P2SrZn2 in P-3m1, (0001) slab by DFT-r2SCAN → surface energy per unit area 0.58 J m-2
Pd13B2 in P-1, (012) surface by RPBE → workfunction 4.68 eV
Ag32ReSe32Sn7 in Cm by r2SCAN+rVV10 → bulk elastic modulus 42 GPa
AsSe2 in C2 by a learned potential, on slabs that it relaxed and DFT didn't → area-weighted surface energy of the Wulff shape (MLIP-relaxed slabs, no DFT relaxation) 0.34 J m-2, percentage area of the dominant form in the equilibrium habit, from slabs optimised with a machine-learned interatomic potential and not DFT 53 %, flatness of the equilibrium crystal shape from slabs relaxed with a machine-learning potential rather than DFT 2.38, elongation of the Wulff polyhedron based on surface slabs relaxed by a machine-learned force field instead of DFT 1.08, Wulff shape sphericity (MLIP-relaxed slabs, no DFT relaxation) 0.79
N2Ti3Zn in P6_3/mmc, (10-10) slab by DFT-r2SCAN → r²SCAN adsorption energy of H -0.94 eV, *OH adsorption energy ΔE from r2SCAN -2.409 eV, r2SCAN adsorption energy of H relative to that of OH 1.47 eV
MoO4Tm in P-1 by TASK (remark: 4f levels left out) → calculated difference between the minimum direct gap and the fundamental gap with the TASK functional 0.07 eV
Ag3Na2P2Rb in R-3m by r2SCAN+rVV10 → V/N 23.2 Å^3/atom
1T-ZrSe2 in P-3m1, neutral Zr vacancy, Zr-rich by r2SCAN+rVV10 → formation energy 6.91 eV